Simulation summary

| formula | case | method | remark | relative energy E_rel (zero at the mean of the two neighboring charge states, positive for a never-stable form) [eV] |
|---|---|---|---|---|
| amorphous-phase InGaZnO₄ | O vacancy (charge +1; the missing O was bonded to 1 In and 3 Zn; nearest metals Zn at 1.9 Å, Zn at 2.0 Å, In at 2.2 Å, Zn at 2.4 Å and Ga at 3.4 Å) | HSE | not checked against measurements; a learned potential made the glass; it may ionize in a larger cell | 0.14 |